Simulation summary

The Zn-H pair (Zn on Cu's site and interstitial H) in Cu in Fm-3m (108-site supercell, 2.03 Å apart, sharing 4 host neighbours, H beside 5 Cu) was studied in r2SCAN (remark: not checked against measurements), where its binding energy (positive for attraction) equals -0.136 eV.
Within r2SCAN, interstitial hydrogen paired with off-centre substitutional oxygen on the nickel site in NiSi in Pnma (MnP type structure, 96-site supercell, 2.32 Å apart, sharing no host neighbours, H beside 2 Ni and 1 Si, O beside 3 Si) (remark: not checked against measurements; may include binding to the vacancy beside O) is found to have a binding energy (positive for attraction) of 0.357 eV.
Within r2SCAN+rVV10, one V atom on a free-standing 1H-MoSe2 sheet with a MoSe3 vacancy complex cut from the top side, three Se neighbours of the missing Mo being absent (remark: this method missed its lab check) is found to have a −ΔE_ads at the most stable site, relative to the free atom of 5.88 eV, a transition-state energy relative to the isolated atom, for passage through the sheet of -5.06 eV, an energy relative to bulk V at its deepest site of -0.97 eV, a transition-state energy for passing through the sheet, relative to bulk V of -0.15 eV, a most favourable site energy, adatom on the perfect sheet taken as zero of -3.90 eV and a transition-state energy for passing through the sheet, relative to an adatom on the pristine sheet of -3.08 eV.
Within r2SCAN, the substitutional-interstitial Si-O pair (Si on the Mo site) in Mo in Im-3m (108-site supercell) (remark: not checked against measurements; the interaction reaches far, so further shells and periodic images may matter) is found to have a binding energy (most stable structure identified, positive for attraction and negative for repulsion) of 0.871 eV.
Within r2SCAN+rVV10, isolated Cd atom on substrate-free single-layer h-BN with a 21.8° misorientation tilt boundary of pentagons and heptagons having homonuclear N-N bonds (remark: this method missed its lab check) is found to have a −ΔE_ads at the most stable site, relative to the free atom of 0.23 eV, a transition-state energy relative to the isolated atom, for passage through the sheet of 4.83 eV, an energy relative to bulk Cd at its deepest site of 1.10 eV, a transition-state energy for passing through the sheet, relative to bulk Cd of 6.16 eV, a most favourable site energy, adatom on the perfect sheet taken as zero of -0.06 eV and a transition-state energy for passing through the sheet, relative to an adatom on the pristine sheet of 5.00 eV.
The F-N pair (F off-centre on a vacant Al site and interstitial N) in Al in Fm-3m (108-site supercell, 2.69 Å apart, sharing 1 host neighbour, F beside 3 Al, N beside 4 Al) was studied in RPBE on rescaled r2SCAN geometries (remark: not checked against measurements; may include binding to the vacancy beside F; the interaction reaches far, so further shells and periodic images may matter), where its binding energy (positive for attraction) equals 0.298 eV.
The Ti-P pair (Ti on Ru's site and P on Ru's site) in Ru in P63/mmc (96-site supercell, 4.06 Å apart, on lattice sites 4.27 Å apart, sharing 3 host neighbours) was studied in PBEsol on rescaled r2SCAN geometries (remark: the same calculation in r2SCAN missed its lab check on indium's pairs in Cu and Ag; the interaction reaches far, so further shells and periodic images may matter), where its binding energy (positive for attraction) equals -0.236 eV.
single Ga atom on S-deficient freestanding monolayer 1T-SnS2, one S atom removed from the top surface was studied in r2SCAN+rVV10 (remark: this method missed its lab check; a lower state that displaces an atom of the sheet isn't counted), where its −ΔE_ads at the most stable site, relative to the free atom equals 2.66 eV, its energy relative to bulk Ga at its deepest site equals 0.37 eV and its most favourable site energy, adatom on the perfect sheet taken as zero equals -0.41 eV.
Within PBEsol on rescaled r2SCAN geometries, interstitial H paired with interstitial N in Ir in Fm-3m (108-site supercell) (remark: not checked against measurements) is found to have a binding energy (most stable structure identified, positive for attraction and negative for repulsion) of 0.021 eV.
Within PBEsol on rescaled r2SCAN geometries, interstitial H paired with interstitial O in RuAl in Pm-3m (CsCl type structure, 108-site supercell, 3.95 Å apart, sharing no host neighbours, H beside 2 Ru and 2 Al, O beside 2 Al) (remark: not checked against measurements) is found to have a binding energy (positive for attraction) of -0.027 eV.
one niobium atom on free-standing monolayer 1H-WSe2 with a vacancy of one tungsten and all its six selenium neighbours was studied in HSE06+rVV10 on r2SCAN+rVV10 geometries (remark: the same calculation in r2SCAN+rVV10 missed its lab check; includes a lasting relaxation of the sheet; the empty opening is metastable), where its −ΔE_ads at the most stable site, relative to the free atom equals 7.86 eV and its most favourable site energy, adatom on the perfect sheet taken as zero equals -6.10 eV.
Within r2SCAN+rVV10, one Re atom on free-standing pristine monolayer 1T-PtS2 (remark: this method missed its lab check; may not be converged; at its deepest site the atom has taken the place of one Pt, which it pushed off) is found to have a −ΔE_ads at the most stable site, relative to the free atom of 4.94 eV and an energy relative to bulk Re at its deepest site of 3.02 eV.
Within r2SCAN+rVV10, one H atom on free-standing graphene with a six-atom hole (one ring) whose 6 rim atoms each carry one H (remark: barely checked against measurements) is found to have an energy required to remove the atom from its most stable site to the free-atom state of 2.03 eV, a deepest-site energy referenced to half the gas-phase H2 energy, negative if favorable of 0.29 eV and an energy of the most stable site referenced to the pristine-sheet adatom of -1.18 eV.
Within RPBE on r2SCAN+rVV10 geometries, Na adatom on free-standing single-layer 1H-MoS2 under 6% biaxial tensile strain, with one S vacancy in the top face and one in the bottom face as close as possible (remark: the same calculation in r2SCAN+rVV10 missed its lab check) is found to have a −ΔE_ads at the most stable site, relative to the free atom of 2.21 eV and a most favourable site energy, adatom on the perfect sheet taken as zero of -0.48 eV.
The In_Ag–Mn_Ag defect pair in Ag in Fm-3m (108-site supercell, 2.97 Å apart, on lattice sites 2.90 Å apart, sharing 4 host neighbours) was studied in r2SCAN (remark: this method missed its lab check on indium's pairs in Cu and Ag), where its binding energy (positive for attraction) equals -0.005 eV.
Within r2SCAN+rVV10, one F atom on a free-standing trigonal-prismatic (1H) WSe2 monolayer with one missing Se in each face at the closest possible spacing (remark: barely checked against measurements) is found to have an energy required to remove the atom from its most stable site to the free-atom state of 4.06 eV, a deepest-site energy referenced to half the gas-phase F2 energy, negative if favorable of -3.22 eV and an energy of the most stable site referenced to the pristine-sheet adatom of -2.54 eV.